Computed values

1. crystalline Ti3TaC4 on amorphous HfO2 with 2 O/nm² between them: r²SCAN (remark: a learned potential made the glass; this method failed its lab check) effective gate work function φ_m,eff 3.508 eV
2. HfO2 with an AgPt overlayer: r²SCAN (remark: a learned potential made the glass) vacuum WF of the gate electrode with the dielectric removed 4.360 eV, W_sep (unrelaxed) 0.931 J m⁻²
3. TiC deposited on In2AsP(001): r²SCAN interfacial energy 0.79 J m⁻²
4. CuAlSe2(101)/CuInS2(101) junction, coincidence cell 3: r2SCAN+rVV10 with HSE06 band edges (remark: this method missed its lab check) band offset VBM(CuAlSe2) − VBM(CuInS2) -0.31 eV, band offset CBM(CuAlSe2) − CBM(CuInS2) 0.81 eV
5. InSb(110)/P(010) junction: r2SCAN+rVV10 with HSE06 band edges band offset VBM(InSb) − VBM(P) -0.12 eV, band offset CBM(InSb) − CBM(P) -0.43 eV
6. Si3Ge(110) [diamond structure (100)]/ZnSiAs2(100) junction, coincidence cell 3: r2SCAN+rVV10 with dielectric-dependent hybrid r2SCAN band edges (remark: not checked against measurements) band offset VBM(Si3Ge) − VBM(ZnSiAs2) 0.00 eV, band offset CBM(Si3Ge) − CBM(ZnSiAs2) -0.97 eV
7. Bi(0001)/InTe(111): r2SCAN+rVV10 work of separation 0.66 J m⁻², shortest film–substrate distance 3.29 Å, work function of Bi minus that of InTe -0.19 eV
8. β-Al0.75In0.25GaO3/β-Al0.5In0.25Ga1.25O3 heterojunction (substrate: β-Ga2O3(−201)): a dielectric-dependent hybrid + SOC band offset CBM(β-Al0.5In0.25Ga1.25O3) − CBM(β-Al0.75In0.25GaO3) -0.241 eV, calculated bandgap of β-Al0.75In0.25GaO3 5.527 eV, calculated bandgap of β-Al0.5In0.25Ga1.25O3 5.183 eV